Compound & System & Method & lav(Hf), domain interior [Å] & Mean bond length dav of Hf in the domain-wall layer [Å] & d_mean(Hf) at the domain-wall-motion transition state [Å] \\
\hline
180° polarization domain wall on the (010) plane of orthorhombic HfO2 (space group No. 29, Pca2_1) & with the tetragonal pattern reversed and the polar layers in register, which is locally Pbca, strained across the polar axis by 0% along a and +1.5% along b & r²SCAN+rVV10 & 2.150 & 2.148 & 2.139 \\